| formula | space group | functional | remark | result |
|---|---|---|---|---|
| Mn5Ir | Cmmm | DFT (r2SCAN) | - | intermediate-to-maximum principal plasma frequency ratio 0.89; solar absorptance of a flat surface 45 %; T_vis (daylight, 10 nm thick film) 17 %; quasi-static Q_LSPR (−ε1/ε2) at 633 nm 0.00; R(633 nm) 55 %; variation of reflectance R with polarisation at 633 nm 5 points |
| ZrTeS | P3m1, No. 156 | hybrid DFT (HSE06) | without spin-orbit coupling | theoretical Eg 0.05 eV |
| Ir2Mg3P2(130) surface | Cmcm, No. 63 | DFT (r2SCAN) | - | surface energy γ 1.08 J m-2 |
| SnK4Se4 | Pnma, No. 62 | r2SCAN+rVV10 | - | modulus of rigidity (G) 9 GPa; Young's modulus 23 GPa |
| TaIBr4 | P-1 | HSEsol | - | net magnetization 0.00 Bohr magnetons per atom |
| Mg2AsN3 | Cmc21 | strained cells' stresses (r2SCAN+rVV10) | - | longitudinal modulus used as AMSET input 246 GPa |
| CuLaGe2 | Cmcm, No. 63 | DFT (r2SCAN) | - | net magnetization 0.00 Bohr magnetons per atom |
| WBaN3 | P21/c, No. 14 | DFT (r2SCAN) | - | crystallographic density Dx 7.19 g/cm³; E_compound − E_competing phases 37 meV per atom; atomisation energy per atom 5.67 eV atom⁻¹ |